Computed values

At the r2SCAN level, a self-localized electron in Cu3PSe3S (Cm) (remark: no self-trapped carrier was found) shows a self-trapping energy of 0.00 eV. According to r2SCAN+rVV10, a self-trapped hole (STH) in ordered BaSe0.8S0.2 (Immm) (remark: no self-trapped carrier was found) has a self-trapping energy of 0.00 eV.